Computed values

Compound & Symmetry & Case & Theory & Calculated energy band gap [eV] & measured \\
\hline
ZrTiSeS3O2 & - & sheet & RPBE & 0.7 & - \\
cubic BaZrO3 & Pm-3m & +2.4% biaxial strain in the (110) plane & HSE06@PBE & 4.7 & unstrained BaZrO3 (cubic perovskite, Pm-3m): band gap 5.3 eV \\